First-principles data

r2SCAN meta-GGA gives the (103) SrMn$_2$As$_2$ surface (I4/mmm, no. 139) a surface energy γ of 0.64 J/m^2.